- Ta$_{3}$Al$_{2}$C (001) (space group #213), film 8.8 angstroms in thickness: r²SCAN+SOC surface formation energy 3.01 J/m2
- ZrPt$_{5}$Sb (space group #123), Ta$_\text{Zr}$ center, substituted fraction x = 1/4: DFT-PBEsol substitution energy E$_{sub}$ 1.53 eV
- ordered Hg$_{0.5}$Zn$_{0.5}$S, slab cut parallel to the (11-20) plane, approximately 8 Å thick, indexed in the ordered unit cell, with Se on the outermost S sites: HSEsol electron affinity χ 4.06 eV
- CrFe2Al (space group P4/mmm), (110) surface, 3.9 Å film: rev-vdW-DF2 (remark: doubtful) mean density of states in a window of roughly ±0.2 eV centred on E$_{F}$ 1.021 states/eV per atom, near-E$_{F}$ spin polarization -33.31 %, largest atomic spin magnetic moment 1.277 μ_B